{"compound": "cubic Ga₃RuBa", "space_group": "Pm-3m", "system": "(110)-oriented surface", "method": "r²SCAN", "γ_surf [J m⁻²]": 0.96}
{"compound": "monoclinic Ag₃SeF₂", "space_group": "P2₁/c", "method": "r2SCAN+rVV10", "volume [A^3/atom]": 16.3}